First-principles data

Ag2BrCl in P4/mmm
functional: TPSS
remark: doubtful: it includes the strain energy of another functional's geometry
mixing energy relative to AgCl and AgBr in the Fm-3m structure: 5.573 meV atom⁻¹

Ag4BrCl3 in Pm-3m
functional: TPSS
remark: doubtful: it includes the strain energy of another functional's geometry
mixing energy relative to AgCl and AgBr in the Fm-3m structure: 4.348 meV atom⁻¹